First-principles data

Ir8Ag5Rh intermetallic (Amm2) by PET-OMat-S (machine-learned potential) -> transverse speed of sound in a polycrystal 2.205 km/s, elastic Debye temperature 293.6 K
Ni6CuGe (nickel copper germanide) (P-6m2), neutral V(Ni) (site 2 of 2), 24-atom supercell by DFT (LDA) (remark: doubtful) -> net spin moment of the cell 3.583 μB